Crystal, Space group, Case, Theory, Calculated lowest direct bandgap [eV], experimental value
HfTi3O8, Cmmm, (010) plane strained biaxially by +1.5%, DFT-HSE06, 3.547, -
Ge2ZnO3, P4mm, -, DFT (LDA), 1.380, -
Hf2ZrTiO8, I-4, (100) plane strained biaxially by -1.2%, DFT-PBEsol, 3.551, -
Mg3Cd3S5Se, P3m1, +4.5% shear strain between [1-100] and [11-20], PBE+D3(BJ), 1.700, -
zinc-blende ZnS, F-43m, -1% biaxial strain in the (001) plane, GW (G₀W₀@PBEsol), 3.345, "unstrained ZnS (β, F-43m): band gap 3.6 eV (0 K)"
HfSi3O8, R3m, -, DFT-PBEsol, 4.670, -
hexagonal diamond (C), -, P = 8 GPa, LDA (VWN), 4.960, "C (diamond, Fd-3m) at ambient pressure: smallest direct gap 7.12 eV (onset of direct absorption, natural diamond, optical absorption)"
Cs2Sn2Cl3I3, Pmmm, -, PBE+D3(BJ), 0.319, -